DFT results

Within MACE-MPA-0+D3(BJ) (machine-learned potential), an ultrathin sheet of ZrHf$_{2}$S$_{2}$Se$_{4}$ (+2% biaxial strain in its plane) is found to have an energy relative to the unstrained cell of 7.640 meV/atom and a mean in-plane stress, positive in tension of 1.469 N/m.
Within PET-OMat-S+D3(BJ) (machine-learned potential), Pt$_{2}$SnS$_{3}$Se$_{3}$ (space group P3m1, no. 156) (+1.5% uniaxial strain along [11-20]) (remark: doubtful: it relaxed to a cell whose proportions differ from the given one's by over 8%) is found to have an energy relative to the unstrained cell of 1.755 meV/atom and a uniaxial stress, positive in tension of 1.853 GPa.
Within Tersoff (force field), Si$_{3}$C$_{5}$ (space group P-43m, no. 215) (-1.5% biaxial strain in the (001) plane) is found to have an energy relative to the unstrained cell of 67.62 meV/atom and a mean in-plane stress, positive in tension of -72.48 GPa.
Within PBE+D3(BJ), TiS$_{3}$ (space group P2$_{1}$/m, no. 11) (+1.5% biaxial strain in the (001) plane) is found to have an energy relative to the unstrained cell of 3.526 meV/atom and a mean in-plane stress, positive in tension of 2.255 GPa.
Within GGA-PBEsol, ordered Al$_{0.5}$Ga$_{0.5}$As (space group P-4m2, no. 115) (+0.8% biaxial strain in the (001) plane) is found to have an energy relative to the unstrained cell of 0.943 meV/atom and a mean in-plane stress, positive in tension of 0.866 GPa.
Within MACE-MPA-0 (machine-learned potential), Sn2GeSe3 (space group P-3m1) (-2.25% biaxial strain in the (0001) plane, other dimensions held) is found to have an energy relative to the unstrained cell of 9.265 meV/atom and a mean in-plane stress, positive in tension of -2.672 GPa.
Al$_{5}$Ni$_{2}$IrRu$_{2}$ (space group P4mm, no. 99) (+0.75% biaxial strain in the (001) plane) was studied in MACE-MPA-0 (machine-learned potential), where its energy relative to the unstrained cell equals 1.567 meV/atom and its mean in-plane stress, positive in tension equals 2.550 GPa.
ordered Hf$_{0.25}$Ti$_{0.75}$Si (space group Pmmm, no. 47) (+3% biaxial strain in the (010) plane) was studied in GGA-PBE, where its energy relative to the unstrained cell equals 14.45 meV/atom and its mean in-plane stress, positive in tension equals 3.980 GPa.
Within PET-OMAD-S (machine-learned potential), Nb$_{3}$AsP$_{2}$ (space group Cm, no. 8) (+0.75% biaxial strain in the (001) plane) is found to have an energy relative to the unstrained cell of 1.398 meV/atom and a mean in-plane stress, positive in tension of 1.881 GPa.
Within MACE-MPA-0 (machine-learned potential), Ga$_{8}$P$_{3}$NAs$_{4}$ (space group R3m, no. 160) (-0.75% biaxial strain in the (0001) plane) is found to have an energy relative to the unstrained cell of 1.140 meV/atom and a mean in-plane stress, positive in tension of -1.168 GPa.
YAlTaNbO8 (space group P2) (+2% uniaxial strain along [010]) was studied in SevenNet-0 (machine-learned potential), where its energy relative to the unstrained cell equals 1.790 meV/atom and its uniaxial stress, positive in tension equals 2.402 GPa.
Within PET-MAD-S 1.6 (machine-learned potential), Al2PSb (space group R3m) (-1.6% biaxial strain in the (0001) plane) is found to have an energy relative to the unstrained cell of 5.369 meV/atom and a mean in-plane stress, positive in tension of -2.198 GPa.
WMo (space group Cmmm) (-1% biaxial strain in the (010) plane) was studied in EAM (force field), where its energy relative to the unstrained cell equals 5.256 meV/atom and its mean in-plane stress, positive in tension equals -5.388 GPa.
Within GGA-PBEsol, orthorhombic HfZrPdPtSi2 (space group Pmc21) ((010) biaxial strain, ε = +1.6%) is found to have an energy relative to the unstrained cell of 8.498 meV/atom and a mean in-plane stress, positive in tension of 5.228 GPa.
Within SevenNet-l3i5 (machine-learned potential), SnGeSi$_{4}$O$_{12}$ (space group C2, no. 5) (-2.4% biaxial strain in the (001) plane) is found to have an energy relative to the unstrained cell of 3.495 meV/atom and a mean in-plane stress, positive in tension of -1.708 GPa.
Within GGA-PBE, TaNbP4 (space group Cm) (+1.5% uniaxial strain along [100]) is found to have an energy relative to the unstrained cell of 3.690 meV/atom and a uniaxial stress, positive in tension of 4.960 GPa.
VTi$_{7}$ (space group P-6m2, no. 187) (-1% biaxial strain in the (0001) plane) was studied in GFN1-xTB (tight binding), where its energy relative to the unstrained cell equals 2.267 meV/atom and its mean in-plane stress, positive in tension equals -2.853 GPa.
Within GGA-PBEsol, ordered Si$_{0.125}$Ge$_{0.875}$ (space group P-43m, no. 215) (+0.8% biaxial strain in the (111) plane) is found to have an energy relative to the unstrained cell of 1.457 meV/atom and a mean in-plane stress, positive in tension of 1.344 GPa.
Within r2SCAN meta-GGA, 19H-SiC (+2.25% biaxial strain in the (11-20) plane) (remark: doubtful) is found to have an energy relative to the unstrained cell of 18.09 meV/atom.
Ga$_{2}$InAsSb$_{2}$ (space group Cm, no. 8) (+0.8% uniaxial strain along [100]) was studied in GGA-PBEsol, where its energy relative to the unstrained cell equals 0.465 meV/atom and its uniaxial stress, positive in tension equals 0.701 GPa.
delafossite CuInO2 (space group R-3m) (-2% uniaxial strain along [0001]) was studied in PET-OMat-S+D3(BJ) (machine-learned potential), where its energy relative to the unstrained cell equals 4.147 meV/atom and its uniaxial stress, positive in tension equals -4.772 GPa.
beta-ReCl$_{4}$ (+2% uniaxial strain along [001]) was studied in PBE+D3(BJ), where its energy relative to the unstrained cell equals 0.271 meV/atom and its uniaxial stress, positive in tension equals 0.305 GPa.
Within MACE-MPA-0 (machine-learned potential), zinc-blende ZnS (space group F-43m) (+1.5% uniaxial strain along [111]) is found to have an energy relative to the unstrained cell of 1.620 meV/atom and a uniaxial stress, positive in tension of 1.715 GPa.
Within PET-OMat-S (machine-learned potential), ordered CdS$_{0.25}$Se$_{0.5}$Te$_{0.25}$ (space group P3m1, no. 156) (+0.75% biaxial strain in the (0001) plane) is found to have an energy relative to the unstrained cell of 0.834 meV/atom and a mean in-plane stress, positive in tension of 0.557 GPa.
A sheet of NbWTe4 (+3% uniaxial strain along a shortest lattice vector, other dimensions held) was studied in PET-OMat-S (machine-learned potential), where its energy relative to the unstrained cell equals 5.749 meV/atom and its uniaxial stress, positive in tension equals 1.594 N/m.
Within EAM (force field), B11 CuTi (-0.8% uniaxial strain along [100]) is found to have an energy relative to the unstrained cell of 0.022 meV/atom and a uniaxial stress, positive in tension of -0.142 GPa.
Within PET-OMAD-S (machine-learned potential), YLaO$_{3}$ (space group P-3m1, no. 164) (+3.38% shear strain between [11-20] and [1-100]) is found to have an energy relative to the unstrained cell of 2.235 meV/atom and a shear stress of 1.291 GPa.
ordered Hf$_{0.5}$Zr$_{0.5}$Cl$_{4}$ (space group P2, no. 3) (+1.5% biaxial strain in the (001) plane, other dimensions held) was studied in PET-OMAD-S+D3(BJ) (machine-learned potential), where its energy relative to the unstrained cell equals 1.355 meV/atom and its mean in-plane stress, positive in tension equals 0.531 GPa.
Within PBE+D3(BJ), AlBN2 (space group Imm2) (-0.8% uniaxial strain along [010]) is found to have an energy relative to the unstrained cell of 0.078 meV/atom and a uniaxial stress, positive in tension of -0.335 GPa.
Within LAK, ordered InP$_{0.5}$As$_{0.5}$ (space group R3m, no. 160) (+3% uniaxial strain along [11-20], other dimensions held) is found to have an energy relative to the unstrained cell of 7.685 meV/atom and a uniaxial stress, positive in tension of 2.929 GPa.
MgKP (space group P4/nmm, no. 129) (-4.5% biaxial strain in the (110) plane) was studied in GGA-PBE, where its energy relative to the unstrained cell equals 25.59 meV/atom and its mean in-plane stress, positive in tension equals -3.982 GPa.
Nb$_{2}$SrLi$_{2}$O$_{7}$ (space group Cmcm, no. 63) (+1.5% biaxial strain in the (001) plane, other dimensions held) was studied in GGA-PBE, where its energy relative to the unstrained cell equals 4.178 meV/atom and its mean in-plane stress, positive in tension equals 3.798 GPa.